| Formula | System | Functional | Remark | Result |
|---|---|---|---|---|
| initially bare InP(110), after adsorbing 6.1 HCl per nm² | 1.47 nm² cell | r2SCAN+rVV10 | a rebuilt layer, which a real surface needn't reach | mean Bader charge before the modification (lifted surface In bonded to 3 Cl of the added atoms) 0.87 e; mean Bader charge after the modification (lifted surface In bonded to 3 Cl of the added atoms) 1.53 e; mean length of the intact back bonds to P before the modification (lifted surface In bonded to 3 Cl of the added atoms) 2.509 Å; mean length of the intact back bonds to P after the modification (lifted surface In bonded to 3 Cl of the added atoms) 2.576 Å |
| HCl-covered Cu2O(111) (2.4 HCl/nm², initially bare) | 1.24 nm² supercell | r2SCAN+rVV10 | a rebuilt layer, which a real surface needn't reach | mean Bader charge before the modification (surface O bonded to 1 H of the added atoms) -1.08 e; mean Bader charge after the modification (surface O bonded to 1 H of the added atoms) -1.20 e; mean length of the intact back bonds to Cu before the modification (surface O bonded to 1 H of the added atoms) 1.801 Å; mean length of the intact back bonds to Cu after the modification (surface O bonded to 1 H of the added atoms) 1.884 Å |
| initially bare Au(100), after adsorbing 17.8 Cl per nm² | 1.34 nm² cell | r2SCAN+rVV10 | a lower structure may exist; a rebuilt layer, which a real surface needn't reach | mean Bader charge before the modification (surface Au bonded to 1 Cl of the added atoms) -0.05 e; mean Bader charge after the modification (surface Au bonded to 1 Cl of the added atoms) 0.18 e; mean length of the intact back bonds to Au before the modification (surface Au bonded to 1 Cl of the added atoms) 2.888 Å; mean length of the intact back bonds to Au after the modification (surface Au bonded to 1 Cl of the added atoms) 2.844 Å |
| Cu(100) slab, initially bare, with F surface coverage of 23.7 atoms per square nanometre | 1.01 nm² supercell | r2SCAN+rVV10 | a rebuilt layer, which a real surface needn't reach | mean Bader charge before the modification (surface Cu bonded to 1 F of the added atoms) 0.01 e; mean Bader charge after the modification (surface Cu bonded to 1 F of the added atoms) 0.25 e; mean length of the intact back bonds to Cu before the modification (surface Cu bonded to 1 F of the added atoms) 2.514 Å; mean length of the intact back bonds to Cu after the modification (surface Cu bonded to 1 F of the added atoms) 2.512 Å |
| initially bare Rh(111), after adsorbing 5.4 Br per nm² | 0.75 nm² cell | r2SCAN+rVV10 | r2SCAN+rVV10's magnetism here may be an artefact | mean Bader charge before the modification (surface Rh bonded to 1 Br of the added atoms) -0.05 e; mean Bader charge after the modification (surface Rh bonded to 1 Br of the added atoms) 0.07 e; mean length of the intact back bonds to Rh before the modification (surface Rh bonded to 1 Br of the added atoms) 2.668 Å; mean length of the intact back bonds to Rh after the modification (surface Rh bonded to 1 Br of the added atoms) 2.668 Å |
| HBr-covered GaN(10-10) (2.0 HBr/nm², initially bare) | 0.99 nm² supercell | r2SCAN+rVV10 | - | mean Bader charge before the modification (surface Ga bonded to 1 Br of the added atoms) 1.55 e; mean Bader charge after the modification (surface Ga bonded to 1 Br of the added atoms) 1.63 e; mean length of the intact back bonds to N before the modification (surface Ga bonded to 1 Br of the added atoms) 1.867 Å; mean length of the intact back bonds to N after the modification (surface Ga bonded to 1 Br of the added atoms) 1.935 Å |
| AlN(0001) (0.75 ML OH and 0.25 ML H2O filling the Al top sites) + 2.0 HCl adsorbed per nm² | 1.00 nm² supercell | r2SCAN+rVV10 | a rebuilt layer, which a real surface needn't reach; the polar slab has an unscreened field; the starting surface has a lower form | mean Bader charge before the modification (surface N bonded to 2 H of the added atoms) -2.49 e; mean Bader charge after the modification (surface N bonded to 2 H of the added atoms) -1.72 e; mean length of the intact back bonds to Al before the modification (surface N bonded to 2 H of the added atoms) 1.884 Å; mean length of the intact back bonds to Al after the modification (surface N bonded to 2 H of the added atoms) 1.918 Å |
| I/TiN(100) with 1.4 I atoms nm⁻² adsorbed on the originally clean surface | 0.71 nm² supercell | r2SCAN+rVV10 | - | mean Bader charge before the modification (surface Ti bonded to 1 I of the added atoms) 1.84 e; mean Bader charge after the modification (surface Ti bonded to 1 I of the added atoms) 1.90 e; mean length of the intact back bonds to N before the modification (surface Ti bonded to 1 I of the added atoms) 2.092 Å; mean length of the intact back bonds to N after the modification (surface Ti bonded to 1 I of the added atoms) 2.133 Å |
| initially bare NbN(100), after replacing 5.2 N per nm² by 3 F each | 0.78 nm² cell | r2SCAN+rVV10 | a rebuilt layer, which a real surface needn't reach; the slab may be too thin | mean Bader charge before the modification (surface Nb bonded to 2 F of the added atoms) 1.81 e; mean Bader charge after the modification (surface Nb bonded to 2 F of the added atoms) 1.81 e; mean length of the intact back bonds to N before the modification (surface Nb bonded to 2 F of the added atoms) 2.192 Å; mean length of the intact back bonds to N after the modification (surface Nb bonded to 2 F of the added atoms) 2.145 Å |
| initially bare Ta(110), after adsorbing 26.1 O per nm² | 0.92 nm² cell | r2SCAN+rVV10 | a rebuilt layer, which a real surface needn't reach | mean Bader charge before the modification (lifted surface Ta bonded to 5 O of the added atoms) -0.12 e; mean Bader charge after the modification (lifted surface Ta bonded to 5 O of the added atoms) 2.89 e; mean length of the intact back bonds to Ta before the modification (lifted surface Ta bonded to 5 O of the added atoms) 2.853 Å; mean length of the intact back bonds to Ta after the modification (lifted surface Ta bonded to 5 O of the added atoms) 3.163 Å |
| surface formed by adsorbing 14.2 S per nm² on clean NiSi(010) (Miller indices in the Pnma cell whose shortest axis is b) | 1.13 nm² supercell | r2SCAN+rVV10 | a rebuilt layer, which a real surface needn't reach; the starting surface has a lower form | mean Bader charge before the modification (lifted surface Si bonded to 4 S of the added atoms) 0.29 e; mean Bader charge after the modification (lifted surface Si bonded to 4 S of the added atoms) 2.73 e |
| originally adsorbate-free (001) facet of anatase TiO2 after an uptake of 7.0 HF per nm² | 1.28 nm² supercell | r2SCAN+rVV10 | a rebuilt layer, which a real surface needn't reach; the starting surface has a lower form | mean Bader charge before the modification (surface O bonded to 1 H of the added atoms) -1.10 e; mean Bader charge after the modification (surface O bonded to 1 H of the added atoms) -1.16 e; mean length of the intact back bonds to Ti before the modification (surface O bonded to 1 H of the added atoms) 2.195 Å; mean length of the intact back bonds to Ti after the modification (surface O bonded to 1 H of the added atoms) 1.863 Å |
| initially pristine α-Al2O3(1-102) with HF adsorbed at 1.6 nm⁻² | 1.22 nm² supercell | r2SCAN+rVV10 | - | mean Bader charge before the modification (surface Al bonded to 1 F of the added atoms) 2.58 e; mean Bader charge after the modification (surface Al bonded to 1 F of the added atoms) 2.61 e; mean length of the intact back bonds to O before the modification (surface Al bonded to 1 F of the added atoms) 1.869 Å; mean length of the intact back bonds to O after the modification (surface Al bonded to 1 F of the added atoms) 1.983 Å |
| Ge(100)-(2×1), with one Cl on each dimer atom, after replacing 4.7 Cl per nm² by F | 1.28 nm² cell | r2SCAN+rVV10 | - | mean Bader charge before the modification (surface Ge bonded to 1 F of the added atoms) 0.52 e; mean Bader charge after the modification (surface Ge bonded to 1 F of the added atoms) 0.72 e; mean length of the intact back bonds to Ge before the modification (surface Ge bonded to 1 F of the added atoms) 2.473 Å; mean length of the intact back bonds to Ge after the modification (surface Ge bonded to 1 F of the added atoms) 2.471 Å |
| initially bare hexagonal La2O3(0001), after adsorbing 0.8 HBr per nm² | 1.20 nm² cell | r2SCAN+rVV10 | - | mean Bader charge before the modification (surface La bonded to 1 Br of the added atoms) 2.09 e; mean Bader charge after the modification (surface La bonded to 1 Br of the added atoms) 2.08 e; mean length of the intact back bonds to O before the modification (surface La bonded to 1 Br of the added atoms) 2.534 Å; mean length of the intact back bonds to O after the modification (surface La bonded to 1 Br of the added atoms) 2.619 Å |
| hydroxylated monoclinic ZrO2 (001) slab, 7.5 bridging OH per nm², 7.5 OH per nm² replaced by Br | 1.07 nm² supercell | r2SCAN+rVV10 | - | mean Bader charge before the modification (surface Zr bonded to 2 Br of the added atoms) 2.66 e; mean Bader charge after the modification (surface Zr bonded to 2 Br of the added atoms) 2.56 e; mean length of the intact back bonds to O before the modification (surface Zr bonded to 2 Br of the added atoms) 2.161 Å; mean length of the intact back bonds to O after the modification (surface Zr bonded to 2 Br of the added atoms) 2.097 Å |
| Pd(111) slab, initially bare, with O surface coverage of 3.8 atoms per square nanometre | 0.79 nm² supercell | r2SCAN+rVV10 | its electronic state is in doubt; r2SCAN+rVV10's magnetism here may be an artefact | mean Bader charge before the modification (surface Pd bonded to 1 O of the added atoms) -0.04 e; mean Bader charge after the modification (surface Pd bonded to 1 O of the added atoms) 0.24 e; mean length of the intact back bonds to Pd before the modification (surface Pd bonded to 1 O of the added atoms) 2.754 Å; mean length of the intact back bonds to Pd after the modification (surface Pd bonded to 1 O of the added atoms) 2.760 Å |
| α-quartz SiO2(10-10) with 7.6 vicinal silanols per nm², after adsorbing 6.1 HCl per nm² | 1.31 nm² supercell | r2SCAN+rVV10 | - | mean Bader charge before the modification (lifted surface O bonded to 2 H of the added atoms) -1.49 e; mean Bader charge after the modification (lifted surface O bonded to 2 H of the added atoms) -1.23 e |
| Co(0001) slab, initially bare, with H surface coverage of 9.5 atoms per square nanometre | 0.63 nm² supercell | r2SCAN+rVV10 | - | mean Bader charge before the modification (surface Co bonded to 2 H of the added atoms) -0.02 e; mean Bader charge after the modification (surface Co bonded to 2 H of the added atoms) 0.17 e; mean length of the intact back bonds to Co before the modification (surface Co bonded to 2 H of the added atoms) 2.442 Å; mean length of the intact back bonds to Co after the modification (surface Co bonded to 2 H of the added atoms) 2.458 Å |
| β-Si3N4(10-10) surface bearing 4.5 NH2 and 4.5 NH per nm², with 4.5 HF per nm² adsorbed | 1.32 nm² supercell | r2SCAN+rVV10 | - | mean Bader charge before the modification (surface Si bonded to 1 F of the added atoms) 3.21 e; mean Bader charge after the modification (surface Si bonded to 1 F of the added atoms) 3.26 e; mean length of the intact back bonds to N before the modification (surface Si bonded to 1 F of the added atoms) 1.733 Å; mean length of the intact back bonds to N after the modification (surface Si bonded to 1 F of the added atoms) 1.715 Å |
| 4H-SiC(11-20) with 0.9 HBr nm⁻² adsorbed on the initially clean surface | 1.07 nm² supercell | r2SCAN+rVV10 | - | mean Bader charge before the modification (surface Si bonded to 1 Br of the added atoms) 2.76 e; mean Bader charge after the modification (surface Si bonded to 1 Br of the added atoms) 2.88 e; mean length of the intact back bonds to C before the modification (surface Si bonded to 1 Br of the added atoms) 1.796 Å; mean length of the intact back bonds to C after the modification (surface Si bonded to 1 Br of the added atoms) 1.865 Å |
| Al(100) slab, initially bare, with N surface coverage of 12.6 atoms per square nanometre | 1.27 nm² supercell | r2SCAN+rVV10 | a rebuilt layer, which a real surface needn't reach | mean Bader charge before the modification (lifted surface Al bonded to 3 N of the added atoms) 0.00 e; mean Bader charge after the modification (lifted surface Al bonded to 3 N of the added atoms) 2.45 e; mean length of the intact back bonds to Al before the modification (lifted surface Al bonded to 3 N of the added atoms) 2.820 Å; mean length of the intact back bonds to Al after the modification (lifted surface Al bonded to 3 N of the added atoms) 3.163 Å |
| initially bare tetragonal SrTiO3(001), TiO2-ended, after replacing 9.9 O per nm² by S | 1.21 nm² supercell | r2SCAN+rVV10 | a rebuilt layer, which a real surface needn't reach | mean Bader charge before the modification (surface Sr bonded to 2 S of the added atoms) 1.62 e; mean Bader charge after the modification (surface Sr bonded to 2 S of the added atoms) 1.61 e; mean length of the intact back bonds to O before the modification (surface Sr bonded to 2 S of the added atoms) 2.694 Å; mean length of the intact back bonds to O after the modification (surface Sr bonded to 2 S of the added atoms) 2.667 Å |
| a rearranged form of bare C54-TiSi2(001), after adsorbing 15.3 O per nm² | 1.57 nm² cell | r2SCAN+rVV10 | a rebuilt layer, which a real surface needn't reach | mean Bader charge before the modification (surface Si bonded to 4 O of the added atoms) -0.52 e; mean Bader charge after the modification (surface Si bonded to 4 O of the added atoms) 3.33 e; mean length of the intact back bonds to Ti before the modification (surface Si bonded to 4 O of the added atoms) 2.701 Å; mean length of the intact back bonds to Ti after the modification (surface Si bonded to 4 O of the added atoms) 2.761 Å |